Calculated properties

TlBiFe4O9 (space group Pmc21) by DFT (r2SCAN) => maximum on-site magnetic moment 3.79 Bohr magnetons, volume magnetization μ<sub>0M</sub> 0.00 T, FM stabilisation energy against the most favourable competing order -312 meV per magnetic atom
Ni<sub>2</sub>Cu<sub>2</sub>O<sub>5</sub> (space group C2/m) by r²SCAN+U => volume 9.7 Å³/atom
AgCoSe<sub>2</sub>O<sub>6</sub> (space group P2<sub>1</sub>/c) by hybrid DFT (HSE06) => formation energy from the elements -0.77 eV/atom
Tc<sub>4</sub>Li<sub>2</sub>O<sub>9</sub> (space group C2/c) by DFT (r2SCAN) => formation energy from the elements -1.73 eV/atom
AgLiTe (space group I-4c2), spin-restricted by r²SCAN+rVV10 => volumetric mass density 6.11 g/cc, crystal binding energy relative to isolated atoms 3.03 eV/atom
TiNi2As2 (space group P-3m1) by r²SCAN+rVV10 => formation energy from the elements -0.55 eV/atom
Gd<sub>4</sub>KH<sub>3</sub>Br<sub>8</sub> (space group Pm) by hybrid DFT (HSE06) => calculated band gap 1.08 eV
Zn<sub>2</sub>Mg<sub>2</sub>SiN<sub>4</sub> (space group Pbca) by DFT (r2SCAN) => formation energy from the elements -0.68 eV/atom